First-principles data

crystal & symmetry & functional & average frequency-normalised phonon broadening at 600 K from r2SCAN+U Boltzmann transport calculations [%] \\
\hline
monoclinic Ba2CrO4 & P2_1/c, No. 14 & Boltzmann equation in r²SCAN+U & 17.77 \\